compound, system, functional, remark, result
missing O atom near the interface of amorphous Al2O3 with amorphous InGa3Zn2O8, distance from interface 1 into the amorphous Al2O3: 0.7 Å, hybrid DFT (HSE06), one site in one model; one charge is only metastable; a lower structure may be missing; this method missed its lab check, "ε(+2/+1) − E_VBM, a-InGa3Zn2O8 4.56 eV; ε(+2/0) − E_VBM, a-InGa3Zn2O8 3.95 eV"
V_O + S near the interface of a-HfO2 on a-InGa3Zn2O8, distance from interface 1 into the amorphous InGa3Zn2O8: 0.7 Å, HISS, one site in one model; a metastable level in HSE06; includes a wider rearrangement of the stack; its depth differs with its charge; the same calculation in HSE06 missed its lab check, "ε(+3/+2) − E_VBM, a-InGa3Zn2O8 2.70 eV"